Computed values

the (110) Ni₈Mo surface (I4/mmm, tetragonal) was studied in r²SCAN, where its work function equals 4.81 eV.
TlSc4S3 (P63/mmc) was studied in the bands' velocities (r²SCAN, with PBEsol's spin-orbit correction), where its plasma energy in r2SCAN, with any correction for spin-orbit coupling equals 2.89 eV.
NiGeTeO₆ (P312, trigonal) (start: r²SCAN) was studied in spin-polarised G₀W₀@r²SCAN, where its margin from the conduction edge up to the lowest empty d level by G0W0 from r2SCAN equals 1.25 eV.
Hf₄O (Cmce, orthorhombic) was studied in Eliashberg theory (on r²SCAN's linear response, with PBEsol's spin-orbit correction), where its Sommerfeld coefficient γ in r2SCAN, with any correction for spin-orbit coupling equals 7.02 mJ/(mol K²), its superconducting temperature by anisotropic Eliashberg theory in r2SCAN, with any correction for spin-orbit coupling equals 0.0 K, its electron-phonon coupling λ in r2SCAN, with any correction for spin-orbit coupling equals 0.34, its superconducting temperature by isotropic Eliashberg theory in r2SCAN, with any correction for spin-orbit coupling equals 0.0 K, its product of λ and the phonons' mean square energy equals 114 meV² and its logarithmic mean energy of the phonons that couple in r2SCAN, with any correction for spin-orbit coupling equals 14.1 meV.
chalcopyrite CdSiAs₂ (I-42d, tetragonal) was studied in r²SCAN, where its density equals 5.03 g/cm³, its energy above competing phases equals -48 meV/atom and its cohesive energy equals 3.07 eV/atom. When it is measured, the density is 5.117 g/cm³ (chalcopyrite, X-ray).
the (110) A15 Nb₃Ge surface was studied in r²SCAN, where its surface energy equals 2.05 J/m2.
Sc₃SbTe₂ (R-3m, rhombohedral) was studied in r²SCAN+rVV10, where its density equals 5.60 g/cm³, its energy above competing phases equals 1 meV/atom, its cohesive energy equals 4.72 eV/atom and its states at Fermi level equals 0.50 per eV per atom.
Within HSE, Ca2Ge (Fm-3m) is found to have a computed least direct gap of 1.06 eV.
the (11-1) Rb₂GeS₃ surface (C2/m, monoclinic) was studied in r²SCAN, where its ionization potential equals 4.71 eV.
Ag₃PtY₄ (Im-3m, cubic) was studied in r²SCAN, where its formation energy equals -0.56 eV/atom.
the (110) C₃O₆N₈ surface (P2₁2₁2, orthorhombic) was studied in r²SCAN+rVV10, where its surface energy equals 0.16 J/m2.
Within r²SCAN, BaTe₂ (I4/mcm, tetragonal) is found to have a density of 5.49 g/cm³, an energy above competing phases of -12 meV/atom and a cohesive energy of 3.62 eV/atom.
Within r²SCAN+U, ZnMnTi2O6 (R3) is found to have a shear modulus of 65 GPa and a Young's modulus of 175 GPa.
MnMg₂F₆ (P4₂/mnm, tetragonal) was studied in HSE, where its computed band gap equals 5.45 eV.
TiAl₄O₈ (C2/m, monoclinic) was studied in Slack's formula on r²SCAN's elastic constants, where its lattice thermal conductivity at 300 K by Slack's formula equals 19.95 W/(m K).
Within r²SCAN, Pd₂TlS₃ (P-3m1, trigonal) is found to have a density of 6.55 g/cm³, an energy above competing phases of -14 meV/atom and a cohesive energy of 3.65 eV/atom.
Within r²SCAN, Ir₂NiYSi₂ (Imma, orthorhombic) is found to have a shear modulus of 103 GPa and a Young's modulus of 263 GPa.
CdPd₂Sr₂ (Immm, orthorhombic) was studied in r²SCAN, harmonic, where its lowest optical phonon at Γ (negative if imaginary) by r2SCAN equals 77 cm⁻¹, its highest phonon at Γ without the LO shift by r2SCAN equals 149 cm⁻¹, its lowest phonon among the waves that double the cell (negative if imaginary) by r2SCAN equals 45 cm⁻¹, its most imaginary phonon (negative, or 0 if there is none) by r2SCAN equals 0 cm⁻¹, its top of the phonon spectrum by r2SCAN equals 157 cm⁻¹ and its mean phonon frequency by r2SCAN equals 96 cm⁻¹.
ZrTiIr (Imma) was studied in Ziman's formula (on r²SCAN's electron-phonon coupling, with PBEsol's spin-orbit correction), where its rise of the phonon-limited resistivity with temperature at 300 K equals 0.371 % per K.
Within r²SCAN, the (20-1) PaRb₂F₇ surface (C2/c, monoclinic) is found to have a surface energy of 0.24 J/m2.
Within r²SCAN, Fe3Co2 (I4/mmm) is found to have a formation energy of -0.19 eV/atom.
Cu4MnTe4 (I-42m) was studied in r²SCAN, where its width of the clear window above the lowest plasmon equals 0.00 eV, its width of the hyperbolic range of photon energy equals 0.00 eV, its chroma C* equals 3, its lightness L* equals 58, its redness a* equals -2 and its yellowness b* equals -2.
Within r²SCAN+rVV10, Ag₅SbS₄ (Cc, monoclinic) is found to have a bulk modulus of 50 GPa.
Within r²SCAN, Nd2Co2Al (Immm) is found to have a density of 7.02 g/cm³, an energy above competing phases of 76 meV/atom and a states at Fermi level of 0.55 per eV per atom.
VPaO₅ (Pma2, orthorhombic) (temperature: 300, grain: 50) was studied in HSE, where its lattice thermal conductivity in its best direction at 300 K by the Boltzmann equation in HSE06 equals 9.29 W/(m K), its mean lattice thermal conductivity with one isotope of each element at 300 K by the Boltzmann equation in HSE06 equals 6.85 W/(m K), its share of the heat-carrying phonons' scattering that is by four-phonon collisions at 300 K by the Boltzmann equation in HSE06 equals 7.3 %, its free path beyond which half of the heat is carried at 300 K by the Boltzmann equation in HSE06 equals 28.2 nm, its lattice thermal conductivity along a at 300 K by the Boltzmann equation in HSE06 equals 6.41 W/(m K) and its lattice thermal conductivity along b at 300 K by the Boltzmann equation in HSE06 equals 4.79 W/(m K).
Within r²SCAN+U with the gap of HSE06, with independent particles, Ti₂FeO₅ (Cmcm, orthorhombic) is found to have a film's extinction coefficient k at 365 nm of 0.13 and a film's refractive index n at 365 nm of 2.52.
Within HSE, LiMn₂P₃O₁₁ (C2, monoclinic) is found to have a computed band gap of 2.78 eV.
Within r²SCAN, the (10-10) surface of Fe7Co (R-3m) is found to have a work function of 4.11 eV.
Within r²SCAN, GaZnCa (Imm2, orthorhombic) is found to have a magnetic moment of 0.00 μB/atom.
Within r²SCANh, Be₂ZnTe₃ (Cc, monoclinic) is found to have a computed least direct gap of 3.26 eV, a computed band gap with spin-orbit coupling of 2.58 eV, a density of 5.29 g/cm³ and an energy above competing phases of 11 meV/atom.
VMg₅O₆ (C2/m, monoclinic) was studied in r²SCAN+U, where its shear modulus equals 129 GPa and its Young's modulus equals 309 GPa.
Within r²SCAN0, BaSiP₂O₈ (C2/m, monoclinic) is found to have a magnetic moment of 0.00 μB/atom.